First-principles data

VMoSe<sub>2</sub>Te<sub>2</sub> (P-6m2), point defect Ta<sub>V</sub>, 1 in every 4 substituted by MVS -> density of states within about 0.4 eV of the Fermi energy 0.400 states/eV per atom, spin polarization ratio near the Fermi energy -6.95 %, net spin magnetization integrated over the cell 3.88 Bohr magnetons, largest on-site spin moment 1.253 Bohr magnetons
silver aluminum sulfide (P3m1), point defect Bi<sub>S</sub> (4-fold site), 5.56% Bi-doped by r²SCAN+D3(BJ) (remark: doubtful: the moment doesn't fit the electron count, so bands are partly filled on this k-mesh) -> net spin magnetization integrated over the cell 0.778 Bohr magnetons, largest on-site spin moment 0.169 Bohr magnetons
LiSrBO3 (P21/c), La substituting for Sr, 1 in 4 by r²SCAN -> calculated widest DOS gap near the Fermi level E<sub>F</sub> 3.755 eV, calculated energy gap between occupied and unoccupied states 0.945 eV; vs experimental value: LiSrBO3 (P21/c): optical gap 5.81 eV (powder, Gd-doped phosphor study, sol-gel, diffuse reflectance)
InHf<sub>4</sub>Te<sub>8</sub> (R-3m), point defect V<sub>Hf</sub><sup>0</sup> (site 1 of 2), 26-atom supercell, referenced to the pure elements by optB86b-vdW (remark: doubtful: it includes the strain energy of another functional's geometry) -> energy of formation 2.4 eV